We ran r2SCAN meta-GGA on Lu2Os2I (P-6m2) and found that its calculated density is 10.97 g/cm3, its cohesive energy is 5.78 eV atom⁻¹ and its N(E_F) is 0.75 per eV per atom.
When cubic pyrochlore cadmium pyroniobate is calculated with r2SCAN+rVV10, the calculated density is 6.25 g/cm3, the decomposition energy (negative if stable) is 13 meV atom⁻¹ and the cohesive energy is 5.68 eV atom⁻¹. Experiment gives it a density of 6.28 g/cm³ (cubic, 298 K).
When NaGaF4 (C2) is calculated with r2SCAN meta-GGA, the calculated density is 3.17 g/cm3 and the cohesive energy is 4.19 eV atom⁻¹.
When Pb5Sn4Te10 (R-3m) is calculated with r2SCAN meta-GGA, the calculated density is 7.21 g/cm3, the cohesive energy is 2.98 eV atom⁻¹ and the N(E_F) is 0.508 per eV per atom.
We ran r2SCAN meta-GGA on strontium aluminum niobate (P-3m1) and found that its calculated density is 5.31 g/cm3, its decomposition energy (negative if stable) is 54 meV atom⁻¹ and its cohesive energy is 6.31 eV atom⁻¹.
When Cd4OF6 (P4_2/nmc) is calculated with r2SCAN meta-GGA, the calculated density is 6.31 g/cm3, the decomposition energy (negative if stable) is -4 meV atom⁻¹ and the cohesive energy is 3.40 eV atom⁻¹.
We ran r2SCAN meta-GGA on Sc4Pd3 (I4/mmm) and found that its calculated density is 6.28 g/cm3, its decomposition energy (negative if stable) is 34 meV atom⁻¹, its cohesive energy is 4.83 eV atom⁻¹ and its N(E_F) is 0.54 per eV per atom.
When lutetium(III) telluride (R-3) is calculated with r2SCAN+rVV10, the calculated density is 7.34 g/cm3, the decomposition energy (negative if stable) is 12 meV atom⁻¹ and the cohesive energy is 4.88 eV atom⁻¹. In experiments on Lu2Te3 (Fddd), the density is 7.8 g/cm³.
When Li4PtIn (P6/mmm) is calculated with r2SCAN meta-GGA, the calculated density is 6.05 g/cm3, the decomposition energy (negative if stable) is -3 meV atom⁻¹, the cohesive energy is 2.86 eV atom⁻¹ and the N(E_F) is 0.34 per eV per atom.
We ran r2SCAN+rVV10 on thallium magnesium chloride (Pnma) and found that its calculated density is 4.62 g/cm3, its decomposition energy (negative if stable) is 11 meV atom⁻¹ and its cohesive energy is 3.46 eV atom⁻¹.
When Zr4Al3 (P6/mmm) is calculated with r2SCAN meta-GGA, the calculated density is 5.36 g/cm3, the decomposition energy (negative if stable) is -41 meV atom⁻¹, the cohesive energy is 5.30 eV atom⁻¹ and the N(E_F) is 0.47 per eV per atom. Experimentally, Zr4Al3 (P6/mmm) has a density of 5.3 g/cm³ (theoretical density).
When KLuCdTe3 (Cmcm) is calculated with r2SCAN+rVV10, the calculated density is 5.95 g/cm3, the decomposition energy (negative if stable) is 30 meV atom⁻¹ and the cohesive energy is 3.58 eV atom⁻¹.